Calculated properties

formula	symmetry	case	functional	remark	result	measured
trigonal Mg₆S₂Se₃Te	P3m1	Sb dopant on a S site (SbS) (site 1 of 2), 1 out of 6	PBEsol+D3(BJ)	doubtful: the moment doesn't fit the electron count, so bands are partly filled on this k-mesh	net spin magnetization integrated over the cell 0.697 Bohr magnetons; maximum spin magnetic moment on a single atom 0.170 Bohr magnetons	-
MgO	Fm-3m	(001) surface, 10.5 Å film	PBE+D3(BJ)	-	specific surface energy 1.38 J/m^2	surface energy 1.2 J/m² ((001) face, extrapolated to 0 K, cleavage or contact angle)